Calculated properties

compound & space group & case & theory & remark & result \\
\hline
Co₂PtNi intermetallic & #51 & pressure: 4 GPa & DFT (r2SCAN) & - & density of states within about 0.2 eV of the Fermi level 0.787 states/eV per atom; spin polarisation near the Fermi level -61.80 %; largest spin moment on one atom 1.956 μB \\
Fe4Co4PtNi & Amm2 & at 15 GPa & DFT (LDA) & - & density of states within about 0.2 eV of the Fermi level 1.553 states/eV per atom; spin polarisation near the Fermi level 20.36 %; largest spin moment on one atom 2.318 μB \\
nickel silicide NiSi & #59 & under +5.4% shear between [010] and [100] & optB86b-vdW & - & density of states within about 0.2 eV of the Fermi level 0.302 states/eV per atom; mean Fermi velocity 5.648 10⁵ m/s; energy relative to the unstrained cell 12.72 meV/atom; shear stress 6.470 GPa \\
Mo2Al3 & I4/mmm & - & AM05 & - & density of states within about 0.2 eV of the Fermi level 0.516 states/eV per atom \\
rutile NbO₂ & #136 & - & mBEEF & - & density of states within about 0.2 eV of the Fermi level 0.446 states/eV per atom; energy relative to the I41/a structure 60.15 meV/atom \\
Mg2Ir2Ga3 & C2/m & -2.4% biaxial strain in the (001) plane & DFT (PBEsol) & - & density of states within about 0.2 eV of the Fermi level 0.341 states/eV per atom; mean in-plane stress, positive in tension -3.647 GPa \\
hafnium niobium cobalt silicide HfNbCoSi₂ & #12 & -3% (010) biaxial strain & DFT (r2SCAN) & - & density of states within about 0.2 eV of the Fermi level 0.518 states/eV per atom; energy relative to the unstrained cell 28.52 meV/atom; mean in-plane stress, positive in tension -10.75 GPa \\
Pt3S4 & C2/m & - & hybrid DFT (HSE06) & - & density of states within about 0.2 eV of the Fermi level 0.312 states/eV per atom \\
sodium scandium titanium oxide Na₂ScTiO₄ & #10 & - & LAK & doubtful & density of states within about 0.2 eV of the Fermi level 0.239 states/eV per atom \\
W & - & - & DFT (PBEsol) & - & density of states within about 0.2 eV of the Fermi level 0.461 states/eV per atom; mean Fermi velocity 8.063 10⁵ m/s \\
barium yttrium rhenium phosphide BaYRe₄P₄ & #123 & pressure: 3 GPa & DFT (PBEsol) & - & density of states within about 0.2 eV of the Fermi level 0.564 states/eV per atom; shear modulus (Hill average) 60.25 GPa; Young's modulus (Hill average) 156.5 GPa; elastic constant C11 292.1 GPa; elastic constant C12 68.62 GPa; elastic constant C13 87.59 GPa \\
FePt₂Ga intermetallic & #139 & -2% [001] uniaxial strain & WC & - & density of states within about 0.2 eV of the Fermi level 0.796 states/eV per atom; mean Fermi velocity 3.022 10⁵ m/s; spin polarisation near the Fermi level -71.15 %; largest spin moment on one atom 2.833 μB; energy relative to the unstrained cell 3.286 meV/atom; uniaxial stress, positive in tension -3.169 GPa \\